{"compound": "InN", "system": "As replacing N (AsN)", "method": "r²SCAN", "nearest-neighbour As–In distance, charge state +1 [Å]": 2.49, "distance of the As atom from the lattice site, charge +1 [Å]": 0.09, "nearest-neighbour As–In distance, charge state 0 [Å]": 2.46, "distance of the As atom from the lattice site, charge 0 [Å]": 0.06}